Simulation summary

When CdPd2Gd2 in P4/mbm is calculated with DFT (r2SCAN), the magnitude of ΔV per incorporated H atom is 2.8 Å3.